DFT results

r²SCAN gives ZrCuSn (P63mc) (+1.5% biaxial strain in the (0001) plane, other dimensions held) (remark: without LO-TO splitting) a highest optical phonon frequency at Γ of 194 1/cm.

PET-MAD-S 1.6 (machine-learned potential) gives TaNbCuAl3 (R3m) (uniaxial strain ∥ [1-100]: +2%) (remark: without LO-TO splitting) a highest optical phonon frequency at Γ of 528 1/cm.

GGA-PBEsol gives K4BrCl3 (Imm2) a harmonic mean of the directional hole effective masses of 1.863 mₑ, a G_Hill of 3.68 GPa, a Young's modulus E in the Hill approximation of 10.11 GPa, a max. Γ phonon freq. (computed cell) of 154.9 1/cm, a mixing enthalpy with respect to P63/mmc KCl and P63/mmc KBr of 3.818 meV/atom and a Hill-averaged Poisson ratio of 0.374.

PET-OMAD-S (machine-learned potential) predicts that ZrAuIn (P6_3/mmc) has an elastic stiffness coefficient c44 of 19.70 GPa, a Hill-averaged Poisson ratio of 0.388, a longitudinal sound speed in the polycrystalline material of 3.717 km s⁻¹, a polycrystalline transverse sound velocity of 1.590 km s⁻¹ and an elastic Debye temperature θD of 197.5 K.

HSE gives K2LaTlI6 (R3) (on the lattice of K2YTlI6) a computed electronic band gap of 3.88 eV.

HSE gives Hf2Ge (I4/mcm) (ε_biax = -1% in the (001) plane) (remark: without LO-TO splitting) a highest optical phonon frequency at Γ of 254 1/cm.

r²SCAN gives MnZn12 (Im-3) (with the lattice vectors of MnAl12) a net magnetization of 0.28 μB per atom.

GGA-PBEsol predicts that Hf2Nb2CN3 (Pmm2) has a density of states N(E) averaged over approximately EF ± 0.2 eV of 0.328 states/eV per atom, a G_Hill of 154.8 GPa, a Young's modulus E in the Hill approximation of 395.7 GPa, a Hill-averaged Poisson ratio of 0.278, a longitudinal sound speed in the polycrystalline material of 6.728 km s⁻¹ and a polycrystalline transverse sound velocity of 3.729 km s⁻¹.

SevenNet-l3i5 (machine-learned potential) gives Ga4PAsSb2 (P-4m2) a bulk modulus B of 54 GPa.

r2SCAN+rVV10 predicts that KRbSnCl6 (P3m1) (remark: doubtful: the cell and its end members may not have kept one structure) has a mixing enthalpy with respect to P-3m1 Rb2SnCl6 and P-3m1 K2SnCl6 of 0.518 meV/atom.

GGA-PBEsol predicts that TaTiWMo (F-43m) has an elastic stiffness coefficient c44 of 53.73 GPa, a direction-averaged Drude plasma frequency of 8.084 eV, a ⟨ρλ⟩ (orientational average) of 4.787 10⁻¹⁶ Ω m², a Hill-averaged Poisson ratio of 0.378, a longitudinal sound speed in the polycrystalline material of 4.780 km s⁻¹ and a polycrystalline transverse sound velocity of 2.118 km s⁻¹.

GGA-PBEsol gives K2NaH2F (Cm) a softest optical mode frequency at q = 0 (negative if unstable) of 62.29 1/cm, an average high-frequency dielectric constant of 2.636 and a polarization-averaged long-wavelength refractive index of 1.624.

r²SCAN predicts that Au2CdSnTe4 (I-42m) has an E_f of -0.20 eV atom⁻¹.

GGA-PBEsol gives NbFe2Ni (P4/mmm) (at a pressure of 2.5 GPa) a density of states N(E) averaged over approximately EF ± 0.2 eV of 0.838 states/eV per atom, a ⟨vF⟩ of 3.105 10⁵ m/s, a near-EF spin polarization of -37.55 % and a maximum site-projected spin moment of 1.484 Bohr magnetons.

GGA-PBEsol predicts that MgCdZn2 (Cmmm) has a computed electronic band gap of 0.00 eV.

MS-B86bl predicts that Cs2MgPbSe4 (I-42m) has an E_f of -0.88 eV atom⁻¹.

r2SCAN+D4+SOC predicts that LaAu4 (I4/mmm) (remark: doubtful: it includes the strain energy of another functional's geometry) has an E_f of -0.61 eV atom⁻¹.

r²SCAN gives Ti3Pb (P6_3/mmc) a density of states N(E) averaged over approximately EF ± 0.2 eV of 1.107 states/eV per atom.

PET-MAD-S 1.6 (machine-learned potential) gives GaAl2As2Sb (P3m1) (remark: without LO-TO splitting) a highest optical phonon frequency at Γ of 368 1/cm.

SevenNet-l3i5 (machine-learned potential) predicts that InAg2Sb (Pmmm) has an E_f of 0.08 eV atom⁻¹.

MACE-MPA-0 (machine-learned potential) predicts that Nb3V3C5N (P4/mmm) has an average volume per atom of 10.3 Å³ per atom.

SOGGA predicts that W2Ru3Ir3 (P-6m2) has an average volume per atom of 14.0 Å³ per atom.

r²SCAN gives HfNbC2 (R-3m) (ε_biax = +1% in the (11-20) plane) a unit cell dimension a of 3.237 Å, a cell length c of 15.97 Å, a calculated density of 10.23 g/cc, a mean nearest-neighbor separation of 2.272 Å, a d_min(C–first shell) of 2.261 Å and a maximum first-shell C–neighbour separation r_max of 2.321 Å.

CAM-B3LYP+SOC predicts that K2InBr5 (C2) has a computed electronic band gap of 6.65 eV.